{"formula": "InSiTe3", "sg": "#162", "case": "molybdenum replacing indium (MoIn), 1 out of 6", "xc": "rev-vdW-DF2", "remark": "doubtful: the moment doesn't fit the electron count, so bands are partly filled on this k-mesh", "total magnetic moment per cell [μB]": 2.494, "largest local magnetic moment (spin contribution) [μB]": 1.913}
{"formula": "In2Al2NP3", "sg": "#25", "case": "carbon replacing phosphorus (CP) (site 1 of 2), 1 out of 12", "xc": "SevenNet-0 (machine-learned potential)", "substitution energy E_sub [eV]": 2.17}
{"formula": "NaRuBi2O6", "sg": "R3", "case": "neutral Ru-on-Bi antisite (site 1 of 2), 30-atom cell", "xc": "MS0", "N(E) within ~0.4 eV of E_F [states/eV per atom]": 0.485}
{"formula": "MgGa2", "sg": "#194", "case": "(0001) face, thickness t = 13.6 Å", "xc": "optB88-vdW", "calculated energy band gap [eV]": 0.00}
{"formula": "TaPt2Ni", "sg": "#59", "case": "(100) face, thickness t = 8.8 Å", "xc": "HSEsol+SOC", "N(E) within ~0.2 eV of E_F [states/eV per atom]": 0.452}
{"formula": "β-LiSn", "sg": "I41/amd", "case": "(001) surface, 17.1 Å film", "xc": "DFT-r2SCAN", "E_surf [J/m^2]": 0.69}
{"formula": "Sc2TeS", "sg": "P63/mmc", "xc": "DFT-HSE06", "calculated energy band gap [eV]": 0.00}
{"formula": "Ca2B2SiO7", "sg": "P-421m", "case": "(100) surface, 3.5 Å film", "xc": "DFT-HSE06", "E_surf [J/m^2]": 0.94}
{"formula": "Co3NiAl4", "sg": "#123", "case": "copper replacing cobalt (CuCo) (site 2 of 2), 1 out of 12", "xc": "DFT-PBEsol", "remark": "doubtful", "total magnetic moment per cell [μB]": 0.657}
{"formula": "LaPt6Sb", "sg": "#123", "xc": "PET-MAD-S 1.6 (machine-learned potential)", "volume [Å³ per atom]": 17.7}
{"formula": "Fe3Ge", "sg": "Pm-3m", "case": "Be substituting for Ge, 1 in 8", "xc": "DFT-HSE06", "N(E) within ~0.4 eV of E_F [states/eV per atom]": 0.406, "spin polarisation of the electronic states near the Fermi level [%]": -36.69, "total magnetic moment per cell [μB]": 67.8, "largest local magnetic moment (spin contribution) [μB]": 3.024}
{"formula": "Y2ZnAl", "sg": "Fm-3m", "case": "(110) surface, 10.0 Å film", "xc": "DFT-r2SCAN", "N(E) within ~0.2 eV of E_F [states/eV per atom]": 0.846}
{"formula": "Au2Ag3Zn6", "sg": "C2/m", "case": "(100) surface, 18.7 Å film", "xc": "DFT-HSE06", "electron work function [eV]": 4.31}
{"formula": "In7P2As4Sb", "sg": "#8", "case": "gallium replacing indium (GaIn) (site 7 of 7), 1 out of 21", "xc": "DFT-r2SCAN", "lattice parameter a [Å]": 7.469, "b lattice parameter [Å]": 4.298, "c-axis lattice parameter [Å]": 24.83, "mean distance between the dopant and its 4 nearest neighbours [Å]": 2.496, "per-atom volume change ΔV/V_0 [%]": -1.039}
{"formula": "Ta3Nb2C5", "sg": "Immm", "case": "(010) surface, 8.9 Å film", "xc": "BEEF-vdW", "electron work function [eV]": 3.75}
{"formula": "Ga2Al2BAs5", "sg": "#160", "case": "germanium replacing aluminum (GeAl) (site 2 of 2), 1 out of 8", "xc": "r²SCAN+rVV10", "substitution energy E_sub [eV]": 1.91}